{"formula": "MoP", "sg": "P6̄m2", "case": "free-standing 0.65 nm thick (11-20) film, at 300 K, for charge transport in the [11̄00] direction in a slab of 4 atomic planes", "xc": "RPBE on rescaled r2SCAN geometries", "remark": "not checked against measurements", "ballistic conductance per width G/W at -0.2 eV relative to the Fermi level [G₀/nm]": 5.20, "ballistic conductance per width G/W at -0.1 eV relative to the Fermi level [G₀/nm]": 3.52, "ballistic conductance per width G/W at +0.1 eV relative to the Fermi level [G₀/nm]": 3.24, "ballistic conductance per width G/W at +0.2 eV relative to the Fermi level [G₀/nm]": 4.06}
{"formula": "CoSi", "sg": "P2₁3", "case": "free-standing 0.88 nm thick (100) film, slab of 16 atomic layers ending in Co/Si on each side, both truncated 0.87 Å above the next Co/Si plane, 300 K, current flow along the in-plane <100> axis of higher conductance", "xc": "PBEsol + non-self-consistent spin-orbit coupling on rescaled r2SCAN geometries", "remark": "not checked against measurements; functionals differ widely on its moments", "ballistic conductance per width G/W at -0.2 eV relative to the Fermi level [G₀/nm]": 2.98, "ballistic conductance per width G/W at -0.1 eV relative to the Fermi level [G₀/nm]": 3.55, "ballistic conductance per width G/W at +0.1 eV relative to the Fermi level [G₀/nm]": 3.74, "ballistic conductance per width G/W at +0.2 eV relative to the Fermi level [G₀/nm]": 2.62}
{"formula": "Ir", "sg": "Fm3̄m", "case": "free-standing 1.16 nm thick (100) film, thickness: 6 atomic layers, top-side adsorbate: ordered O at 6.7 atoms/nm², temperature: 300 K, transport direction: [011]", "xc": "r²SCAN", "remark": "not checked against measurements", "ballistic conductance per width G/W at -0.2 eV relative to the Fermi level [G₀/nm]": 18.6, "ballistic conductance per width G/W at -0.1 eV relative to the Fermi level [G₀/nm]": 18.1, "ballistic conductance per width G/W at +0.1 eV relative to the Fermi level [G₀/nm]": 19.5, "ballistic conductance per width G/W at +0.2 eV relative to the Fermi level [G₀/nm]": 18.3}
{"formula": "RhAl", "sg": "Pm3̄m", "case": "free-standing 0.63 nm thick (110) film, thickness: 3 atomic layers, top-side adsorbate: ordered H at 8 atoms/nm², temperature: 300 K, transport direction: [11̄0]", "xc": "r²SCAN", "remark": "not checked against measurements", "ballistic conductance per width G/W at -0.2 eV relative to the Fermi level [G₀/nm]": 4.98, "ballistic conductance per width G/W at -0.1 eV relative to the Fermi level [G₀/nm]": 5.30, "ballistic conductance per width G/W at +0.1 eV relative to the Fermi level [G₀/nm]": 4.55, "ballistic conductance per width G/W at +0.2 eV relative to the Fermi level [G₀/nm]": 4.12}
{"formula": "NbAs", "sg": "I4₁md", "case": "free-standing 1.77 nm thick (001) film, 12-atomic-layer slab, asymmetrically terminated with niobium on top, at 300 K, conduction along the high-conductance in-plane <100> axis", "xc": "PBEsol on rescaled r2SCAN geometries", "remark": "not checked against measurements", "width-normalized ballistic conductance [G₀/nm]": 7.64, "ballistic conductance per unit cross-sectional area [×10¹⁵ S/m²]": 0.338, "area-normalized ballistic conductance relative to bulk": 6.22, "σ/σ_bulk (same constant τ)": 3.96, "relative contribution of the majority spin channel to the total ballistic conductance [%]": 50}
{"formula": "Co", "sg": "Fm-3m", "case": "free-standing 1.4 nm thick (111) film, 7 atomic layers, 300 K, current along [10-1]", "xc": "PBEsol", "remark": "not checked against measurements", "width-normalized ballistic conductance [G₀/nm]": 24.8, "ballistic conductance per unit cross-sectional area [×10¹⁵ S/m²]": 1.38, "area-normalized ballistic conductance relative to bulk": 0.827, "σ/σ_bulk (same constant τ)": 0.797, "relative contribution of the majority spin channel to the total ballistic conductance [%]": 38}
{"formula": "TaN", "sg": "P6̄m2", "case": "free-standing 1.76 nm thick (11-20) film, at 300 K, for charge transport in the [0001] direction in a slab of 12 atomic planes", "xc": "RPBE on rescaled r2SCAN geometries", "remark": "not checked against measurements", "ballistic conductance per width G/W at -0.2 eV relative to the Fermi level [G₀/nm]": 6.64, "ballistic conductance per width G/W at -0.1 eV relative to the Fermi level [G₀/nm]": 6.34, "ballistic conductance per width G/W at +0.1 eV relative to the Fermi level [G₀/nm]": 5.17, "ballistic conductance per width G/W at +0.2 eV relative to the Fermi level [G₀/nm]": 6.00}
{"formula": "RuAl", "sg": "Pm3̄m", "case": "free-standing 1.04 nm thick (100) film, thickness 7 atomic layers, two Al-terminated surfaces, plus an ordered top-side N adlayer, areal density 5.6 at./nm², T = 300 K, I ∥ [010]", "xc": "r²SCAN", "remark": "not checked against measurements", "ballistic conductance per width G/W at -0.2 eV relative to the Fermi level [G₀/nm]": 9.67, "ballistic conductance per width G/W at -0.1 eV relative to the Fermi level [G₀/nm]": 8.29, "ballistic conductance per width G/W at +0.1 eV relative to the Fermi level [G₀/nm]": 7.22, "ballistic conductance per width G/W at +0.2 eV relative to the Fermi level [G₀/nm]": 6.71}
{"formula": "Rh", "sg": "Fm3̄m", "case": "free-standing 0.76 nm thick (100) film, thickness: 4 atomic layers, top-side adsorbate: ordered O at 6.9 atoms/nm², temperature: 300 K, transport direction: [011]", "xc": "r²SCAN", "remark": "not checked against measurements", "ballistic conductance per width G/W at -0.2 eV relative to the Fermi level [G₀/nm]": 13.0, "ballistic conductance per width G/W at -0.1 eV relative to the Fermi level [G₀/nm]": 12.1, "ballistic conductance per width G/W at +0.1 eV relative to the Fermi level [G₀/nm]": 13.6, "ballistic conductance per width G/W at +0.2 eV relative to the Fermi level [G₀/nm]": 12.2}
{"formula": "NiAl", "sg": "Pm3̄m", "case": "free-standing 1.07 nm thick (111) film, thickness 13 atomic layers, two Al-terminated surfaces, plus an ordered top-side Cl adlayer, areal density 7.1 at./nm², T = 300 K, I ∥ [12̄1]", "xc": "RPBE on rescaled r2SCAN geometries", "remark": "not checked against measurements", "ballistic conductance per width G/W at -0.2 eV relative to the Fermi level [G₀/nm]": 10.6, "ballistic conductance per width G/W at -0.1 eV relative to the Fermi level [G₀/nm]": 9.15, "ballistic conductance per width G/W at +0.1 eV relative to the Fermi level [G₀/nm]": 10.2, "ballistic conductance per width G/W at +0.2 eV relative to the Fermi level [G₀/nm]": 9.70}
{"formula": "Ru", "sg": "P6₃/mmc", "case": "free-standing 0.21 nm thick (0001) film, conduction along [112̄0] at 300 K, thickness of 1 atomic plane", "xc": "r²SCAN", "remark": "not checked against measurements; magnetic here, unlike the bulk, perhaps spuriously", "ballistic conductance per width G/W at -0.2 eV relative to the Fermi level [G₀/nm]": 8.04, "ballistic conductance per width G/W at -0.1 eV relative to the Fermi level [G₀/nm]": 8.13, "ballistic conductance per width G/W at +0.1 eV relative to the Fermi level [G₀/nm]": 8.24, "ballistic conductance per width G/W at +0.2 eV relative to the Fermi level [G₀/nm]": 8.27}
{"formula": "Al", "sg": "Fm-3m", "case": "free-standing 1.15 nm thick (111) film, 5 atomic layers, with 7.3 O atoms/nm² adsorbed in an ordered layer on the top face, 300 K, current along [10-1]", "xc": "PBEsol on rescaled r2SCAN geometries", "remark": "not checked against measurements", "ballistic conductance per width G/W at -0.2 eV relative to the Fermi level [G₀/nm]": 12.7, "ballistic conductance per width G/W at -0.1 eV relative to the Fermi level [G₀/nm]": 12.8, "ballistic conductance per width G/W at +0.1 eV relative to the Fermi level [G₀/nm]": 13.5, "ballistic conductance per width G/W at +0.2 eV relative to the Fermi level [G₀/nm]": 13.5}